According to r2SCAN+rVV10 shifted to the HSE06 gap, RbMnThS$_{4}$ (P-1, no. 2) has a refractive index at long wavelengths of 2.56, an electronic permittivity of 6.53, a refractive index at 589 nm of 3.02, a birefringence at long wavelengths of 0.429, a birefringence at 589 nm of 1.217 and an onset of direct absorption at 1 per μm of 1.23 eV.
At the r2SCAN+U level, MgFeO(PO$_{4}$) (Cc, no. 9) shows a largest spin moment within a sphere of 3.87 μB and a best other order less best altermagnet of -1.3 meV per magnetic atom.
According to DFT-r2SCAN, Li$_{4}$SrAs$_{2}$ (R-3m, no. 166) has a hole mass (in the ab plane) of 0.42 m_e and a hole mass (along c) of 1.6 m_e.
According to r2SCAN+rVV10, C12H10AgN3O5 (C2, no. 5) has a distance to the next valence band of 0.23 eV.
According to DFT-r2SCAN, Ti$_{3}$SnCN (P-3m1, no. 164) has a quadrupole coupling size (N) of 0.058 MHz and a highest NQR line (N) of 0.043 MHz.
According to DFT-r2SCAN, IrBiAs (P2$_{1}$/c, no. 14) has an electrons per atom (filled shells, As 4s) of 1.7, a band centre from the valence band top (filled shells, As 4s) of -11.46 eV, an electrons per atom (filled shells, As 4p) of 3.4 and a band centre from the valence band top (filled shells, As 4p) of -3.89 eV.
According to DFT-r2SCAN, La$_{2}$IrZn$_{2}$ (C2/m, no. 12) has an interband ε2 (3 eV) of 13 and an interband ε2 (5 eV) of 6.0.
According to DFT-r2SCAN, Tl2AgAl3F12 (R-3m) has a field gradient Vzz (Tl) of -9.41 ×10²¹ V/m², a field gradient's asymmetry (Tl) of 0.00, a field gradient Vzz (Ag) of 5.03 ×10²¹ V/m², a field gradient's asymmetry (Ag) of 0.00, a field gradient Vzz (Al) of -2.21 ×10²¹ V/m² and a field gradient's asymmetry (Al) of 0.11.
According to DFT-r2SCAN, CaAu2Ga2 (I4/mmm) has an electrons per atom (filled shells, Au 5d) of 9.6, a band centre from the Fermi level (filled shells, Au 5d) of -5.20 eV, an electrons per atom (filled shells, Ga 4s) of 1.3, a band centre from the Fermi level (filled shells, Ga 4s) of -6.40 eV, an electrons per atom (filled shells, Ga 4p) of 2.4 and a band centre from the Fermi level (filled shells, Ga 4p) of -3.64 eV.
At the DFT-r2SCAN level, V$_{2}$W$_{3}$Al (C2/m, no. 12) shows a volume of 15 Å³ per atom.
According to DFT-HSE06, KCeCu2Cl8 (P-1) has a theoretical least direct gap of 0.91 eV.
At the r2SCAN+rVV10 level, C7H6AgN5 (P21/c, No. 14) shows an electron mass (normal to the bc plane) of 0.91 m_e, an electron mass (along c) of 1.6 m_e and an electron mass (along b) of 5.3 m_e.
According to r2SCAN+U+rVV10, MnSn$_{2}$Br$_{6}$ (C2/m, no. 12) has a distance to the next valence band of its spin of 0.00 eV.
According to DFT-r2SCAN, Pd4Cu5Au (P4/mmm) has a states at the Fermi level per eV per atom of its element (Pd 4d) of 0.24, a states at the Fermi level per eV per atom of its element (Cu 3d) of 0.17 and a states at the Fermi level per eV per atom of its element (Au 5d) of 0.052.
According to DFT-r2SCAN, SrNi$_{2}$As$_{2}$ (P4/nmm, no. 129) has an interband ε2 (3 eV) of 6.1 and an interband ε2 (5 eV) of 7.5.
At the DFT-HSE06 level, Ba$_{3}$Cu$_{3}$Sc$_{4}$O$_{12}$ (I4/mcm, no. 140) shows a theoretical least direct gap of 3.69 eV.
According to DFT-r2SCAN, BaSrCaWO$_{6}$ (Cm, no. 8) has a field gradient Vzz (W) of -1.85 ×10²¹ V/m² and a field gradient's asymmetry (W) of 0.58.
According to DFT-r2SCAN, AgGa$_{4}$ (Imma, no. 74) has an electrons per atom (filled shells, Ag 4d) of 9.7, a band centre from the Fermi level (filled shells, Ag 4d) of -5.49 eV, an electrons per atom (filled shells, Ga 4s) of 1.2, a band centre from the Fermi level (filled shells, Ga 4s) of -5.75 eV, an electrons per atom (filled shells, Ga 4p) of 2.0 and a band centre from the Fermi level (filled shells, Ga 4p) of -4.21 eV.
According to DFT-r2SCAN, Sc$_{3}$Pt$_{4}$Al$_{7}$ (C2/m, no. 12) has a unscreened plasma energy of free electrons of 3.71 eV, a least unscreened plasma energy over polarisations of 2.46 eV, a lowest plasmon of 16.81 eV, a plasmonic quality −ε1/ε2 at 633 nm of 0.37, a sunlight absorbed by an opaque piece of 38 % and a daylight through a 10 nm film of 28 %.
According to r2SCAN+rVV10, SrLa$_{2}$Te$_{3}$ (Immm, no. 71) has a reflectance (450 nm) of 17 %, a reflectance (550 nm) of 9 %, a reflectance (633 nm) of 18 % and a reflectance (650 nm) of 21 %.
According to DFT-r2SCAN, Ti$_{4}$Cu$_{2}$In$_{5}$ (P2/m, no. 10) has a bulk modulus of 100 GPa.
At the r2SCAN+rVV10 shifted to the HSE06 gap level, C$_{7}$H$_{14}$CuN$_{4}$S$_{2}$ (P2$_{1}$, no. 4) shows a refractive index at 589 nm (along b) of 1.67, a refractive index at 589 nm (nearly perpendicular to the bc plane) of 1.80 and a refractive index at 589 nm (at 8° from c) of 1.96.
According to DFT-r2SCAN, Y$_{3}$MgRuIr$_{2}$Zn$_{2}$ (Amm2, no. 38) (remark: metallic, and in good metals electrons carry most of the heat) has a bulk over shear modulus of 2.63, a longitudinal sound speed of 4.36 km/s, a transverse sound speed of 2.19 km/s, a mean sound speed of 2.45 km/s, a Debye temperature of 272 K and a minimum lattice thermal conductivity of 0.68 W/(m K).
According to DFT-r2SCAN, Sr2InSi2 (Cmmm) has a field gradient Vzz (Sr) of 2.14 ×10²¹ V/m², a field gradient's asymmetry (Sr) of 0.82, a quadrupole coupling size (Sr) of 15.8 MHz, a highest NQR line (Sr) of 2.48 MHz, a field gradient Vzz (In) of -7.44 ×10²¹ V/m² and a field gradient's asymmetry (In) of 0.76.